Calculated properties

Crystal	Case	Theory	Remark	Result
SiH$_{2}$Cl on Ni/Si-terminated NiSi(111) with 2.6 preadsorbed Si atoms per nm²	lateral cell area: 1.16 nm²	r2SCAN+rVV10//rev-vdW-DF2	the same calculation in rev-vdW-DF2 missed its lab check on clean surfaces	formation energy taking SiH$_{4}$(g), HCl(g) and H$_{2}$(g) as reference states -1.56 eV; adsorption energy penalty vs. the clean surface (positive = weaker binding) 0.32 eV
oxygen interstitial defect in a-In-Zn-O, In/Zn = 1/5	at a site where it rests at charge 0 as a peroxide ion, with O bonded to Zn at 2.05 Å, In at 2.39 Å, and O bonded to Zn at 2.03 Å, Zn at 2.22 Å, Fermi level at the conduction band minimum, against ½O2	HISS	a learned potential made the glass; not checked against measurements, and a related check on crystals missed; a single hole may be bound too weakly; one site in one model	defect formation energy, q = -1 0.16 eV
F_O defect in a-In-Ga-Zn-O with a cation ratio of In:Ga:Zn = 2:2:1	O site, pre-defect bonds to In of 2.04/2.06/2.07 Å, E$_{F}$ = E$_{C}$, vs. ½F$_{2}$ and ½O$_{2}$	HSE06	a learned potential made the glass; not checked against measurements; one site in one model	defect formation energy, q = +1 -0.89 eV; defect formation energy, q = -1 0.48 eV
CH$_{3}$C(CH$_{2}$)(CH$_{3}$)NH$_{2}$ adsorbate on the mixed molybdenum/nitrogen termination of beta-Mo$_{2}$N(001)	-	RPBE//rev-vdW-DF2	the same calculation in rev-vdW-DF2 missed its lab check	formation energy taking CH$_{4}$(g), NH$_{3}$(g) and H$_{2}$(g) as reference states 3.25 eV